[DFT-LDA] UCuSb2 [P4/nmm]: electronic density of states near the Fermi level (within about 0.2 eV) = 2.206 states/eV per atom, spin polarization near E_F = 84.80 %, maximum local spin moment = 2.064 μ_B
[BEEF-vdW] intermetallic Nb3Ru4Al [#123], (110) surface, 10.8 Å film (remark: doubtful: it includes the strain energy of another functional's geometry): surface energy γ = 2.16 J m⁻²